Calculated properties

r2SCAN run on carbon dangling bond back-bonded to three silicon atoms near the interface of SiO₂ with the (112̄0) face of 4H-SiC, site 0.9 Å into 4H-SiC from slab interface 1 (remark: one site in one model; shallow levels aren't counted) finished: stable charge state in the p-type limit (E_F at the top of the 4H-SiC valence band) = 0.00 e, most stable charge state when E_F lies at the CBM of 4H-SiC = -1 e
HISS run on interstitial H near the interface of Al2O3 on 4H-SiC(0001), 1.2 Å into the amorphous Al2O3 from interface 1, the Si face, (0001), of 4H-SiC against Al2O3, bonded to 1 O at charge +1, bonded to 2 Al at charge -1 (remark: one site in one model; shallow levels aren't counted; includes a wider rearrangement of the stack; its depth differs with its charge) finished: stable charge state in the p-type limit (E_F at the top of the 4H-SiC valence band) = 1 e, most stable charge state when E_F lies at the CBM of 4H-SiC = -1 e